DFT results

compound  symmetry  method  result
magnesium selenite (MgSeO3)  Pnma, #62  r2SCAN+rVV10  density 4.48 g cm⁻³; signed distance to the hull of all other phases (positive above) 17 meV/atom; cohesive energy of the solid 4.43 eV per atom
Ce2MgSn4Bi  I4/mmm  r2SCAN  density 7.62 g cm⁻³; cohesive energy of the solid 3.66 eV per atom; D(EF) 0.611 per eV per atom